Calculated properties

HSE06 gives the (100) surface of Ga2BAs2Sb (Imm2) (5.8 Å film) a γ_surf of 0.77 J/m^2.

r2SCAN gives the (110) surface of CoPd2Al3 intermetallic (P4/mmm) (slab thickness = 6.2 Å) (remark: doubtful: it includes the strain energy of another functional's geometry) a γ_surf of 1.68 J/m^2.

SevenNet-0 (machine-learned potential) predicts that the (11-20) surface of Ni2Ag2In5Bi (P3m1) (6.8 Å film) has a γ_surf of 0.38 J/m^2.

N12 predicts that the (110) surface of TiTaMoCo intermetallic (F-43m) (slab thickness = 6.5 Å) (remark: doubtful: it includes the strain energy of another functional's geometry) has a γ_surf of 2.79 J/m^2.

WC gives the (11-20) surface of MgCd2Se2Te (P3m1) (8.7 Å film) (remark: doubtful: it includes the strain energy of another functional's geometry) a γ_surf of 0.35 J/m^2.

r²SCAN+D3(BJ)-ATM gives the tetragonal rutile vanadium(IV) oxide (110) surface (slab thickness = 12.8 Å) a γ_surf of 0.51 J/m^2.

mBEEF predicts that the (10-11) surface of strontium ruthenium oxide SrRu2O6 (P6_3/mcm) (slab thickness = 4.1 Å) (remark: doubtful: it includes the strain energy of another functional's geometry) has a γ_surf of 0.63 J/m^2.

rev-vdW-DF2 predicts that the (010) surface of Pb3Zn2S5 (C2/m) (4.1 Å film) (remark: doubtful: it includes the strain energy of another functional's geometry) has a γ_surf of 0.31 J/m^2.

MS-B86bl predicts that the (101) surface of Pt4Cu intermetallic (I4/m) (slab thickness = 9.8 Å) (remark: doubtful: it includes the strain energy of another functional's geometry) has a γ_surf of 2.26 J/m^2.

EAM (force field) predicts that the (10-11) surface of W7Co6 intermetallic (R-3m) (slab thickness = 12.2 Å) has a γ_surf of 2.59 J/m^2.

PBEsol predicts that the ordered LiBa0.5Sr0.5Sb (11-20) surface (P-3m1) (slab thickness = 9.7 Å) has a γ_surf of 0.62 J/m^2.

vdW-DF2 predicts that the ordered NbW0.8Mo0.2 (110) surface (P4/mmm) (slab thickness = 9.1 Å) (remark: doubtful: it includes the strain energy of another functional's geometry) has a γ_surf of 2.19 J/m^2.

r2SCAN predicts that the (100) surface of BaAu2InSn intermetallic (I-4m2) (slab thickness = 4.6 Å) has a γ_surf of 0.65 J/m^2.

BLYP+D3 gives the (100) surface of BaSr3Sb2O (I4mm) (5.0 Å film) (remark: doubtful: it includes the strain energy of another functional's geometry) a γ_surf of 0.77 J/m^2.

r²SCAN+rVV10 gives the (110) surface of CrRh (P4/mmm) (7.4 Å film) (remark: doubtful: it includes the strain energy of another functional's geometry) a γ_surf of 2.00 J/m^2.

EAM (force field) gives the (100) surface of Au5Ag2Al intermetallic (Pbam) (slab thickness = 5.6 Å) a γ_surf of 1.20 J/m^2.

r²SCAN+rVV10 gives the (010) surface of titanium manganese antimonide TiMnSb (Pnma) (slab thickness = 7.6 Å) (remark: doubtful) a γ_surf of 1.45 J/m^2.

r2SCAN predicts that the (11-20) surface of strontium palladium fluoride SrPdF6 (R-3m) (slab thickness = 14.5 Å) has a γ_surf of 0.25 J/m^2.

HSE06 predicts that the ordered In0.2Al0.8As0.6Sb0.4 (100) surface (C2) (slab thickness = 4.7 Å) has a γ_surf of 1.17 J/m^2.

PBEsol predicts that the FeB-type lanthanum monosilicide (001) surface (slab thickness = 9.0 Å) has a γ_surf of 1.24 J/m^2.

PBEsol gives the (100) surface of FeCo3Ni2 (C2/m) (10.4 Å film) a γ_surf of 2.77 J/m^2.

r2SCAN predicts that the (110) surface of NbW4Mo5 intermetallic (P4/mmm) (slab thickness = 8.9 Å) has a γ_surf of 3.16 J/m^2.

HSE06 gives the (10-10) surface of CaIr2RhAl4 (R-3m) (6.1 Å film) (remark: doubtful: it includes the strain energy of another functional's geometry) a γ_surf of 1.64 J/m^2.

HSE06 gives the (110) surface of CoSn4 intermetallic (Ccce) (slab thickness = 5.4 Å) (remark: doubtful: it includes the strain energy of another functional's geometry) a γ_surf of 0.52 J/m^2.